## Tl2CuVCl6 (P-3m1)
r²SCAN+U+rVV10 results
remark: the magnetic order is undecided
net magnetic moment μ: 0.2 μB per atom

## BiSnBr2 (P-3m1)
vdW-DF-cx results
E_form: -0.5 eV/atom

## LaPdAs (I41md)
r2SCAN results
E_form: -1.4 eV/atom

## PaB2O5 (I41/amd)
r2SCAN results
crystallographic density D_x: 5.37 g/cm^3
formation energy with respect to competing phases: 13 meV per atom
cohesive energy (E_coh): 7.14 eV/atom